Calculated properties

- Ga4Al2P3Sb3 (Pm): DFT (PBEsol) D_calc 4.508 g/cm^3, mean nearest-neighbour distance 2.430 Å, cell parameter a 7.089 Å, b-axis length 4.090 Å, c lattice constant 10.05 Å, cell angle beta (conventional cell) 90.05 degrees
- CaCu5 (F-43m): DFT (PBE) D_calc 6.636 g/cm^3, mean nearest-neighbour distance 2.641 Å, cell parameter a 7.102 Å, first-shell ⟨d⟩ at the Cu site 2.697 Å